InAgO (C2/c) / SevenNet-0 (machine-learned potential) / cell volume per atom 20.2 Å³/atom
Co₂NF (R3m) / GGA-PBEsol / cell volume per atom 10.8 Å³/atom